Calculated properties

Q³ α-cristobalite SiO$_{2}$(101) surface (4.9 SiOH nm⁻²), gain peak (mostly the O-H stretch of hydrogen-bonded OH bonded to Si; the 2nd highest in wavenumber of 3 such) in the infrared difference spectrum (after less before, reacting groups only, field normal to the surface, 20 cm-1 line width) of the step O-H* + Si(nPr)(OMe)3 → O-Si(nPr)(OMe)2* + MeOH, cell area 1.6 nm² by r²SCAN+rVV10 (remark: not checked against measurements; the product may have lower forms) => infrared intensity gained (per cell, as that of one line of the same height) 130 km/mol
adsorbate-free Si(001)-(2x1), gain peak (mostly the antisymmetric stretch of H bonded to Ge and Si) in the infrared difference spectrum (after less before, reacting groups only, field normal to the surface, 20 cm-1 line width) of the step Ge2H6(g) → Ge2H5* + H* (at neighbouring atoms of two dimers in one row (bare Si and bare Si)), cell area 2.4 nm² by r²SCAN+rVV10 (remark: not checked against measurements; this method's intensities are noisy on Si and Ge, and weak ones by twofold or more; the product may have lower forms) => infrared intensity gained (per cell, as that of one line of the same height) 210 km/mol